Simulation summary

When an O atom (neighbours Zn at 1.90 Å (which has 4 O), In at 2.03 Å (5 O), In at 2.12 Å (3 O); 3.9 Å from the defect) at an O vacancy holding one H (charge 0; as H on metal; the missing O was bonded to 2 Ga and 1 Zn; nearest metals Ga at 1.8 Å, Ga at 1.8 Å, In at 3.0 Å, Zn at 3.1 Å and Zn at 4.0 Å) in low-density a-InGaZnO4 model with ρ = 5.24 g·cm⁻³ is calculated with HSE06 on r2SCAN geometries (remark: a learned potential made the glass; this form is never the stable one in HSE06), the Ns↑ − Ns↓ in the atom's PAW sphere is 0.007 electrons and the p spin population ρp inside the atom's PAW sphere is 0.055 electrons. We ran r²SCAN on an O atom (neighbours Ga at 1.86 Å (which has 4 O), Ga at 1.96 Å (5 O), Ga at 1.98 Å (4 O); 5.26 Å from the defect) at an O vacancy (charge +1; the missing O was bonded to 3 Ga; nearest metals Ga at 2.1 Å, Ga at 2.5 Å, Ga at 2.6 Å, Zn at 2.7 Å and Ga at 3.5 Å) in amorphous In-Ga-Zn oxide (In:Ga:Zn = 1:3:2) (remark: a learned potential made the glass; this form is never the stable one in HSE06) and found that its Ns↑ − Ns↓ in the atom's PAW sphere is 0.010 electrons and its p spin population ρp inside the atom's PAW sphere is 0.096 electrons. When an O atom (neighbours Ga at 1.88 Å (which has 4 O), Ga at 1.89 Å (4 O), Ga at 2.09 Å (4 O); 2.35 Å from the defect) at an O vacancy with one H 2.5 Å away (charge 0; as H on metal; the missing O was bonded to 3 Ga; the metals nearest to the vacant site are Ga at 1.8 Å, Ga at 1.8 Å, Ga at 2.5 Å, Ga at 3.1 Å and Ga at 3.4 Å) in amorphous Ga2O3 is calculated with LAK on r2SCAN geometries (remark: a learned potential made the glass; this form is never the stable one in HSE06), the Ns↑ − Ns↓ in the atom's PAW sphere is 0.009 electrons and the p spin population ρp inside the atom's PAW sphere is 0.053 electrons. We ran HSE06 on r2SCAN geometries on an In atom (neighbours O at 2.09, 2.11, 2.11 and 2.14 Å; H at 1.99 Å; nearest metal In at 3.14 Å; 1.99 Å from the defect) at an O vacancy holding one H (charge 0; as H on metal; the missing O was bonded to 1 In and 2 Ga; nearest metals In at 2.1 Å, Ga at 2.1 Å, Ga at 2.2 Å, Ga at 3.1 Å and In at 3.4 Å) in amorphous In-Ga oxide (In:Ga = 1:1) (remark: a learned potential made the glass; this form is never the stable one in HSE06) and found that its Ns↑ − Ns↓ in the atom's PAW sphere is 0.003 electrons, its p spin population ρp inside the atom's PAW sphere is 0.004 electrons and its spin-up minus spin-down d occupation in the atom's PAW sphere is 0.002 electrons. We ran HSE06 on r2SCAN geometries on an H atom (neighbours Zn at 1.71 Å (which has 3 O), In at 1.98 Å (4 O); nearest O at 2.72 and 2.80 Å) at an O vacancy holding one H (charge 0; as H on metal; the missing O was bonded to 1 In, 1 Ga and 1 Zn; nearest metals Zn at 1.7 Å, Ga at 2.0 Å, In at 2.6 Å, Ga at 3.1 Å and Ga at 3.3 Å) in a-InGaZnO (In:Ga:Zn = 1:2:1) (remark: a learned potential made the glass; it may ionize in a larger cell; this form is never the stable one in HSE06) and found that its Ns↑ − Ns↓ in the atom's PAW sphere is 0.020 electrons. When an O atom (neighbours Ga at 1.84 Å (which has 4 O), Zn at 1.97 Å (4 O), In at 2.19 Å (5 O); 3.22 Å from the defect) at an O vacancy holding one H (charge 0; as H on metal; the missing O was bonded to 2 In and 2 Zn; nearest metals In at 1.9 Å, Zn at 2.2 Å, In at 2.3 Å, Zn at 2.3 Å and In at 3.3 Å) in a-InGaZnO (In:Ga:Zn = 4:2:3) is calculated with LAK on r2SCAN geometries (remark: a learned potential made the glass; this form is never the stable one in HSE06), the Ns↑ − Ns↓ in the atom's PAW sphere is 0.009 electrons and the p spin population ρp inside the atom's PAW sphere is 0.073 electrons. We ran HSE06 on r2SCAN geometries on a Ga atom (neighbours O at 1.88, 1.91, 1.91, 1.98 and 2.01 Å; nearest metal Zn at 2.83 Å; 4.62 Å from the defect) at an O vacancy (charge +1; the missing O was bonded to 3 Ga and 1 Zn; nearest metals Ga at 1.7 Å, Ga at 1.9 Å, Ga at 2.3 Å, Zn at 2.4 Å and Ga at 3.1 Å) in Ga-Zn-O in the amorphous phase (Ga:Zn at. ratio 1:2) (remark: a learned potential made the glass; this form is never the stable one in HSE06) and found that its Ns↑ − Ns↓ in the atom's PAW sphere is 0.002 electrons, its p spin population ρp inside the atom's PAW sphere is 0.003 electrons and its spin-up minus spin-down d occupation in the atom's PAW sphere is 0.002 electrons. When an O atom (neighbours Zn at 1.85 Å (which has 3 O), Zn at 1.92 Å (4 O), In at 2.09 Å (5 O); 2.56 Å from the defect) at an O vacancy with one H 3.0 Å away (charge 0; as H on metal; the missing O was bonded to 2 In and 2 Zn; the metals nearest to the vacant site are In at 1.8 Å, Zn at 2.1 Å, Zn at 2.1 Å, Zn at 2.5 Å and Zn at 3.4 Å) in a-InGaZnO (In:Ga:Zn = 2:1:3) is calculated with r²SCAN (remark: a learned potential made the glass; the structure isn't a minimum in HSE06; this form is never the stable one in HSE06), the Ns↑ − Ns↓ in the atom's PAW sphere is 0.005 electrons and the p spin population ρp inside the atom's PAW sphere is 0.040 electrons.